Calculated properties

When La5RuTe4 (space group I4/m) is calculated with PBEsol, the DOS near E_F (about ±0.2 eV) is 0.869 states/eV per atom, the Voigt–Reuss–Hill shear modulus is 27.52 GPa, the E_Hill is 70.69 GPa, the C11 is 118.7 GPa, the C12 is 35.95 GPa and the C13 is 16.29 GPa.
When Co3Ni2O8 (space group C2/m) is calculated with PBEsol, the DOS near E_F (about ±0.4 eV) is 0.620 states/eV per atom, the spin polarization ratio near the Fermi energy is -6.47 % and the maximum spin magnetic moment on a single atom is 1.081 Bohr magnetons.
We ran r2SCAN on rhombohedral Pb3Nb2O8 (space group R-3m) and found that its E_f is -2.15 eV per atom.
When substitutional Se on the S site (Se_{S}) in hexagonal ordered YTe0.5S0.5 (space group P63/mmc) (1 in 8) is calculated with HSE06, the DOS near E_F (about ±0.4 eV) is 0.266 states/eV per atom.
We ran AM05 on substitutional Pb on the Nb site (Pb_{Nb}) in cubic Nb3Al2C (space group P4132) (1 in 24) (remark: doubtful: it includes the strain energy of another functional's geometry) and found that its energy of substitution is 4.39 eV.
We ran PBEsol on a hexagonal Ca2Pd(10-10) slab (space group P-62m) (13.6 Å film) and found that its workfunction is 2.62 eV.
When rhombohedral ordered In0.5Al0.5Te (space group R3m) is calculated with PET-OMAD-S (machine-learned potential), the C44 is 25.36 GPa, the Poisson's ratio (Hill) is 0.269, the longitudinal wave velocity of the polycrystalline aggregate is 3.382 km/s, the polycrystalline transverse sound velocity is 1.902 km/s and the θ_D from elastic constants is 209.3 K.
We ran HISS on a tetragonal LaPtGa3(100) slab (space group I4mm) (10.8 Å film) and found that its DOS near E_F (about ±0.2 eV) is 0.430 states/eV per atom.
We ran HSE06 on a perovskite CaNbO3(100) slab (8.5 Å film) and found that its DOS near E_F (about ±0.2 eV) is 0.258 states/eV per atom.
We ran LDA on neutral interstitial P (P_{i}) in monoclinic Ga4Al4N7P (space group Cm) (32-atom cell, from the pure elements) (remark: doubtful: it includes the strain energy of another functional's geometry) and found that its E_f is 4.42 eV.
We ran PBEsol on the (100) surface of GeSi5 (space group Pmn21) (7.7 Å film, hydrogen-capped) and found that its ionisation energy is 4.66 eV.
We ran r2SCAN on trigonal In2GaAl3P6 (space group P3m1) and found that its cell parameter a is 3.953 Å and its lattice parameter c is 19.59 Å.
When tetragonal Pt5Ag4 (space group I4/mmm) is calculated with HISS, the calculated energy gap is 0.00 eV.
When monoclinic In8Te3Se4S (space group Pm) is calculated with r2SCAN+D3(BJ), the cell parameter a is 7.107 Å, the lattice constant b is 4.122 Å and the lattice parameter c is 17.33 Å.
When substitutional Br on the I site (Br_{I}) in monoclinic NaH2I (space group P21/m) (1 in 8) is calculated with SevenNet-0+D3(BJ) (machine-learned potential), the energy of substitution is -0.47 eV.
We ran vdW-DF on rhombohedral La3Ir8In (space group R3m) and found that its DOS near E_F (about ±0.4 eV) is 0.952 states/eV per atom.
When substitutional Bi on the Te site (Bi_{Te}) in rhombohedral WMoS3Te (space group R3m) (1 in 4) is calculated with HSE06+D3(BJ) (remark: doubtful), the total spin moment m_s of the cell is 0.000 Bohr magnetons and the maximum spin magnetic moment on a single atom is 0.003 Bohr magnetons.
We ran r2SCAN on a rhombohedral V2ZnN(11-20) slab (space group R-3m) (8.6 Å film) and found that its average nearest-neighbour interatomic distance is 2.100 Å, its height difference between the highest and lowest nuclei in the film is 7.517 Å and its separation of the closest pair of atoms is 1.858 Å.
When Te substituting for I in CsMgI3 (space group P63/mmc) (1 in 18) is calculated with PBEsol, the total spin moment m_s of the cell is 0.999 Bohr magnetons and the maximum spin magnetic moment on a single atom is 0.381 Bohr magnetons.
When a neutral S antisite on the Sn site (S_{Sn}) (site 2 of 2) in trigonal Hf3Sn2S5Se5 (space group P3m1) (45-atom cell, from the pure elements) is calculated with HSE06 (remark: doubtful: it includes the strain energy of another functional's geometry), the E_f is 2.98 eV.
We ran PBEsol+DMFT on trigonal FeCo3Pd2 (space group P-3m1) and found that its largest lasting magnetic moment of any d shell in the paramagnetic regime is 2.226 Bohr magnetons and its largest instantaneous d-shell magnetic moment is 2.607 Bohr magnetons.
We ran r2SCAN on Br substituting for F in SrCuSF (space group P4/nmm) (1 in 8) and found that its energy of substitution is 4.94 eV.
We ran PBEsol on neutral interstitial Sn (Sn_{i}) in monoclinic Pd3NiSn6 (space group P21/c) (40-atom cell) and found that its DOS near E_F (about ±0.4 eV) is 0.398 states/eV per atom.
When the (100) surface of InMnF3 (space group C2/m) (21.6 Å film) is calculated with HISS (remark: not the ground state), the calculated energy gap is 3.50 eV.